Calculated properties

With r2SCAN+rVV10, we obtain for the etch step (*O)2SiF2 + HCl(g) → (*O)SiClF2 + *OH (HCl breaking the Si-O back bond) on amorphous SiO2 with a surface OH concentration of 4.1 × 10¹⁴ cm⁻² (at a site where one Si atom starts bonded to F at 1.58, F at 1.58, O at 1.59, O at 1.61 Å, 1.45 nm² cell) (remark: one patch of a glass that a learned potential made; one site of one small amorphous model; the reference surface relaxed to a lower form; the surface is metastable, as it has a lower form) a Si-Cl separation at the saddle point (bond formed in the reaction) of 2.57 Å, an O-H separation at the saddle point (bond formed in the reaction) of 1.05 Å, a r(Cl-H) at the TS, bond broken of 1.78 Å, a r(Si-O) at the TS, bond broken of 1.74 Å and a lower-bound estimate of the imaginary harmonic frequency at the transition state of 183 cm⁻¹.
With ωB97M-V//ωB97X-D3(BJ), we obtain for the gas-phase dissociation AlCl2(NEtMe)⁻ → AlCl(NEtMe)⁻ + Cl (remark: not checked against measurements) a dissociation energy at 0 K of 3.94 eV.